* Mg2TiGeO6 [R3]: r²SCAN (remark: doubtful: it includes the strain energy of another functional's geometry) energy of mixing from MgGeO3 and MgTiO3 in the R32 structure 4.257 meV/atom